Calculated properties

When CDP (CsH2PO4) (space group Fdd2) is calculated with DFT (r2SCAN), the enthalpy of formation is -1.96 eV atom⁻¹. When CsH2PO4 (P21/m) is measured, the formation enthalpy is -374 kcal/mol (298 K).